A neutral Pd vacancy (site 5 of 5) in WPd12Sn3 in P4/mmm (32-atom cell) was studied in r2SCAN+SOC, where its density of states N(E) averaged over approximately E_F ± 0.4 eV equals 0.497 states/eV per atom.
Within r2SCAN+SOC, In4N2PAs in R3m is found to have a density of states N(E) averaged over approximately E_F ± 0.4 eV of 0.086 states/eV per atom.
Within r2SCAN-L, Y6Se2S3 in P-1 is found to have a density of states N(E) averaged over approximately E_F ± 0.4 eV of 0.605 states/eV per atom.
Within r2SCAN, neutral antisite In on the La sublattice in LaYInGa in P4mm (32-atom cell) is found to have a density of states N(E) averaged over approximately E_F ± 0.4 eV of 0.569 states/eV per atom.
Within rev-vdW-DF2, Ni-site Fe in VRuNiGa in I-4m2 (1 in 8) is found to have a density of states N(E) averaged over approximately E_F ± 0.4 eV of 0.788 states/eV per atom, a spin polarization around the Fermi energy of -0.91 %, a total magnetization of the cell of 0.652 Bohr magnetons and a highest spin magnetic moment among all atomic sites of 0.969 Bohr magnetons.
Within PBEsol, Y-site La in Mg6YTi in P4/mmm (1 in 4) (remark: doubtful) is found to have a density of states N(E) averaged over approximately E_F ± 0.4 eV of 0.847 states/eV per atom and a total magnetization of the cell of 8.033 Bohr magnetons.
A neutral Mo vacancy in W2MoN3 in P1 (36-atom cell) was studied in HSE06, where its density of states N(E) averaged over approximately E_F ± 0.4 eV equals 0.378 states/eV per atom.
Within PBEsol, Ge-site Sn in Cu2Sb-type manganese aluminum germanide in P4/nmm (1 in 8) is found to have a density of states N(E) averaged over approximately E_F ± 0.4 eV of 0.544 states/eV per atom, a spin polarization around the Fermi energy of -37.85 %, a total magnetization of the cell of 14.01 Bohr magnetons and a highest spin magnetic moment among all atomic sites of 1.866 Bohr magnetons.
Ca-site W in CaMgY2 in P4mm (1 in 8) was studied in HSE06, where its density of states N(E) averaged over approximately E_F ± 0.4 eV equals 0.916 states/eV per atom.
Within HSE06, Mo-site W in TiMoAl4 in I-4m2 (1 in 4) is found to have a density of states N(E) averaged over approximately E_F ± 0.4 eV of 0.366 states/eV per atom.
A neutral B vacancy in WB2 in R-3m (36-atom cell) was studied in r2SCAN, where its density of states N(E) averaged over approximately E_F ± 0.4 eV equals 0.214 states/eV per atom.
ZrSi2 in C2/c was studied in OFR2, where its density of states N(E) averaged over approximately E_F ± 0.4 eV equals 0.266 states/eV per atom.